Simulation summary

compound & space group & system & theory & remark & result \\
\hline
As16Bi31ClS31Tc & Pm, monoclinic & - & r²SCAN+rVV10 & - & volume per atom 26 Å3/atom \\
N2PtTh2 & P-3m1, trigonal & - & r²SCAN & - & volume per atom 20 Å3/atom \\
HoCoGa5 & P4/mmm & - & r²SCAN & - & shear modulus 62 GPa; Young's modulus E 154 GPa \\
AsCs4S3Ta & P1, triclinic & - & HSE06+D3 & - & calculated min. direct gap 2.65 eV; calculated fundamental gap including spin–orbit effects 2.56 eV; ρ_calc 4.69 g/cm3; E_hull (compound itself excluded from the hull) 60 meV atom⁻¹ \\
C5Hf2Nb4Ti & P3m1, trigonal & - & r²SCAN & - & volume per atom 13 Å3/atom \\
Pb2WO5 & Cc & - & r²SCAN+rVV10 & - & ρ_calc 9.60 g/cm3; E_hull (compound itself excluded from the hull) 11 meV atom⁻¹; cohesive energy of the solid 5.50 eV per atom \\
O9V4 & C2/m, monoclinic & - & r²SCAN+U & - & ΔEf -2.4 eV per atom \\
CHf2P & P63/mmc, hexagonal & - & r²SCAN & - & net spin moment 0.0 Bohr magnetons per atom \\
CdAl3SnAs5 & P21 & - & r²SCAN+rVV10 & - & ρ_calc 4.63 g/cm3; E_hull (compound itself excluded from the hull) 15 meV atom⁻¹; cohesive energy of the solid 3.56 eV per atom \\
Ba4CsGe3 & I4/mcm, tetragonal & - & r²SCAN+rVV10 & the magnetic order is undecided & net spin moment 0.0 Bohr magnetons per atom \\
Cd2Cl6Ru & C2/m, monoclinic & - & G0W0 with spin-orbit coupling & - & calculated E_gap 3.2 eV \\
HgSc2HfS6 & Imma & - & r²SCAN & - & ρ_calc 4.78 g/cm3; E_hull (compound itself excluded from the hull) 16 meV atom⁻¹; cohesive energy of the solid 4.94 eV per atom \\
CoMn3N & Pm-3m, cubic & - & r²SCAN & - & shear modulus 99 GPa; Young's modulus E 240 GPa \\
Hf2Re5WY & Cmcm, orthorhombic & - & r²SCAN & - & ρ_calc 16.18 g/cm3; E_hull (compound itself excluded from the hull) 16 meV atom⁻¹; cohesive energy of the solid 7.26 eV per atom; density of states at the Fermi level 0.64 per eV per atom \\
Hf2Os10Sc5Ta3(107) surface & I4/mmm, tetragonal & - & r²SCAN & - & γ_surf 3.1 J/m2 \\
AgAs3O12PbZn2(31-1) surface & C2/c, monoclinic & - & r²SCAN & may be polar & γ_surf 0.6 J/m2 \\
Mg3O12S2Se & Cmcm, orthorhombic & - & r²SCAN & - & ΔEf -1.9 eV per atom \\
CuKP2S6 & I4/mcm, tetragonal & - & the study of doping limits (r²SCAN, against HSE06's band edges) & - & E_pin(p-type) − E_VBM -0.06 eV; CBM energy minus n-type Fermi-level pinning energy 1.51 eV \\
PbZr2O6 & P21/c & - & r²SCAN & - & ΔEf -2.8 eV per atom \\
Ba4HfO12Ti3(310) surface & I4mm, tetragonal & - & r²SCAN+rVV10 & from the mean of two faces 0.7 eV apart; a learned potential puts a cut that couldn't be used 0.15 J/m² lower; the crystal distorts in a learned potential & semi-local DFT electron affinity (EA) 3.07 eV; VBM depth below vacuum (semi-local functional) 5.59 eV \\
Al12Hf35N25 & C2/m, monoclinic & neutral Al-site vacancy, Al-rich chemical potentials & r²SCAN & - & E_form 0.9 eV \\
K15O8 & F-43m, cubic & - & r²SCAN & - & calculated E_gap 0.0 eV \\
AgFSeSr & P4/nmm, tetragonal & - & r²SCAN+rVV10 & - & net spin moment 0.0 Bohr magnetons per atom \\
Mg15RuS16 & Im-3m, cubic & - & r²SCAN+rVV10 & - & ρ_calc 2.95 g/cm3; E_hull (compound itself excluded from the hull) 45 meV atom⁻¹; cohesive energy of the solid 4.18 eV per atom \\